r2SCAN+rVV10 predicts that tris(tert-butoxy)(hydroxy)silane adsorbed on a full inhibitor layer of (dimethylamino)trimethylsilane (bound by SiMe3(NMe2) → SiC5H14N* + ½ H2; 1.9 per nm²), less one molecule per cell, on bare Ru(0001) (1.57 nm² cell) has a closest H···Ru contact, H of the molecule to Ru of the surface of 2.71 Å, a height of the precursor Si atom above the topmost heavy atom of the undisturbed layer of -0.2 Å and a total Bader charge of the adsorbed molecule of -0.15 e.